First-principles data

With PBEsol on r2SCAN+rVV10 geometries, we obtain for a free-standing (001) slab of polar orthorhombic (Pca21) HfO$_2$ with 6 cation layers (polar axis c, 1×2 cell, with 2 × (OH⁻ added on the positive face and H⁺ added on the negative face), doped with 1 Be for Hf and 1 O vacancy per 52 Å² cell, dopants in the outermost cation layer at the polarization's negative face) (remark: the same calculation in r2SCAN+rVV10 missed its lab check; includes a lasting rearrangement of the host; the doped film is only metastable with the dopants in the middle) a segregation energy from the film's middle (negative if favorable) of -1.964 eV per Be.